Computed values

| formula | space group | theory | result |
|---|---|---|---|
| lanthanum platinum gallium silicide (LaPtGa2Si) | I4mm | r2SCAN | mean Bader charge on lanthanum atoms 1.56 e; mean Bader charge on platinum atoms -1.70 e; mean Bader charge on gallium atoms 0.23 e; mean Bader charge on silicon atoms -0.32 e |
| lithium cobalt fluoride (Li2CoF4) | C2/m | r²SCAN+U | mean Bader charge on lithium atoms 0.92 e; mean Bader charge on cobalt atoms 1.52 e; mean Bader charge on fluorine atoms -0.84 e |
| scandium gold silicide (ScAu2Si) | Cmcm | r2SCAN | mean Bader charge on scandium atoms 1.68 e; mean Bader charge on gold atoms -0.96 e; mean Bader charge on silicon atoms 0.24 e |
| bismuth cobalt fluoride (BiCoF5) | C2/c | r²SCAN+U | mean Bader charge on bismuth atoms 2.30 e; mean Bader charge on cobalt atoms 1.57 e; mean Bader charge on fluorine atoms -0.77 e |
| diberyllium carbide (Be2C) | Fm-3m | r2SCAN | mean Bader charge on beryllium atoms 1.68 e; mean Bader charge on carbon atoms -3.35 e |
| In3SeS3 | I-43m | r2SCAN | mean Bader charge on indium atoms 1.25 e; mean Bader charge on selenium atoms -0.68 e; mean Bader charge on sulfur atoms -1.03 e |
| potassium bismuth indium sulfide (K3Bi2InS6) | C2/m | r²SCAN+rVV10 | mean Bader charge on potassium atoms 0.80 e; mean Bader charge on bismuth atoms 1.38 e; mean Bader charge on indium atoms 1.45 e; mean Bader charge on sulfur atoms -1.10 e |
| C30H28N2O4 | P-1 | r²SCAN+rVV10 | mean Bader charge on carbon atoms 0.21 e; mean Bader charge on hydrogen atoms 0.03 e; mean Bader charge on oxygen atoms -1.20 e; mean Bader charge on nitrogen atoms -1.27 e |
| potassium sodium hydride (KNa5H6) | C2/m | r2SCAN | mean Bader charge on potassium atoms 0.74 e; mean Bader charge on sodium atoms 0.83 e; mean Bader charge on hydrogen atoms -0.82 e |
| Ca5Pt3 | P63/mcm | r2SCAN | mean Bader charge on calcium atoms 1.30 e; mean Bader charge on platinum atoms -2.16 e |
| barium silver antimonide (Ba2AgSb3) | Fmmm | r²SCAN+rVV10 | mean Bader charge on barium atoms 1.32 e; mean Bader charge on silver atoms -0.42 e; mean Bader charge on antimony atoms -0.74 e |
| Mg3Ir3Si8 | F-43m | r2SCAN | mean Bader charge on magnesium atoms 1.56 e; mean Bader charge on iridium atoms -2.33 e; mean Bader charge on silicon atoms 0.32 e |
| HfTiCoCu intermetallic | F-43m | r2SCAN | mean Bader charge on hafnium atoms 1.36 e; mean Bader charge on titanium atoms 1.25 e; mean Bader charge on cobalt atoms -1.41 e; mean Bader charge on copper atoms -1.21 e |
| Ca3Zn2Sn7 intermetallic | P2/m | r2SCAN | mean Bader charge on calcium atoms 1.39 e; mean Bader charge on zinc atoms -0.16 e; mean Bader charge on tin atoms -0.55 e |
| CuRe2O8 | P-1 | r²SCAN+U+rVV10 | mean Bader charge on copper atoms 1.40 e; mean Bader charge on rhenium atoms 2.96 e; mean Bader charge on oxygen atoms -0.92 e |
| rhodium titanium antimonide (Rh2TiSb) | I4/mmm | r2SCAN | mean Bader charge on rhodium atoms -0.72 e; mean Bader charge on titanium atoms 1.44 e; mean Bader charge on antimony atoms 0.01 e |
| scheelite-type NaLaMo2O8 | I-4 | r2SCAN | mean Bader charge on sodium atoms 0.91 e; mean Bader charge on lanthanum atoms 2.30 e; mean Bader charge on molybdenum atoms 2.75 e; mean Bader charge on oxygen atoms -1.09 e |
| CaAgAl4 intermetallic | C2/m | r2SCAN | mean Bader charge on calcium atoms 1.37 e; mean Bader charge on silver atoms -1.98 e; mean Bader charge on aluminum atoms 0.15 e |
| Tl5YBr8 | P1 | r²SCAN+rVV10 | mean Bader charge on thallium atoms 0.68 e; mean Bader charge on yttrium atoms 2.11 e; mean Bader charge on bromine atoms -0.69 e |
| strontium palladium phosphide (SrPdP) | I41md | r2SCAN | mean Bader charge on strontium atoms 1.43 e; mean Bader charge on palladium atoms -0.53 e; mean Bader charge on phosphorus atoms -0.90 e |
| LaCu2GaSn intermetallic | P4/nmm | r2SCAN | mean Bader charge on lanthanum atoms 1.51 e; mean Bader charge on copper atoms -0.46 e; mean Bader charge on gallium atoms -0.19 e; mean Bader charge on tin atoms -0.41 e |
| chromium dichloride (CrCl2) | P21/c | r²SCAN+U | mean Bader charge on chromium atoms 1.38 e; mean Bader charge on chlorine atoms -0.69 e |
| lead gallium iodide (Pb3Ga2I8) | C2/m | r²SCAN+rVV10 | mean Bader charge on lead atoms 0.99 e; mean Bader charge on gallium atoms 0.60 e; mean Bader charge on iodine atoms -0.52 e |
| K3AuO3 | P21/c | r2SCAN | mean Bader charge on potassium atoms 0.82 e; mean Bader charge on gold atoms 0.94 e; mean Bader charge on oxygen atoms -1.13 e |
| La3Ni7Rh2 | R-3m | r2SCAN | mean Bader charge on lanthanum atoms 1.27 e; mean Bader charge on nickel atoms -0.39 e; mean Bader charge on rhodium atoms -0.53 e |
| V4W4Mo3 intermetallic | I4/mmm | r2SCAN | mean Bader charge on vanadium atoms 0.63 e; mean Bader charge on tungsten atoms -0.50 e; mean Bader charge on molybdenum atoms -0.17 e |
| Ba2Au6InSi | R-3m | r2SCAN | mean Bader charge on barium atoms 1.40 e; mean Bader charge on gold atoms -0.76 e; mean Bader charge on indium atoms 0.50 e; mean Bader charge on silicon atoms 1.26 e |
| strontium silver scandium telluride (SrAgScTe3) | Cmcm | r²SCAN+rVV10 | mean Bader charge on silver atoms -0.03 e; mean Bader charge on strontium atoms 1.49 e; mean Bader charge on scandium atoms 1.71 e; mean Bader charge on tellurium atoms -1.06 e |
| barium gold gallium silicide (Ba2Au3Ga4Si) | P-4m2 | r2SCAN | mean Bader charge on barium atoms 1.29 e; mean Bader charge on gold atoms -1.07 e; mean Bader charge on gallium atoms 0.26 e; mean Bader charge on silicon atoms -0.43 e |
| YPt2Zn intermetallic | Pnma | r2SCAN | mean Bader charge on yttrium atoms 1.83 e; mean Bader charge on platinum atoms -1.09 e; mean Bader charge on zinc atoms 0.35 e |
| CaYAg4 intermetallic | Cmmm | r2SCAN | mean Bader charge on calcium atoms 1.35 e; mean Bader charge on yttrium atoms 1.64 e; mean Bader charge on silver atoms -0.75 e |
| MnGeO4 | Cmmm | r²SCAN+U | mean Bader charge on manganese atoms 2.08 e; mean Bader charge on germanium atoms 2.59 e; mean Bader charge on oxygen atoms -1.17 e |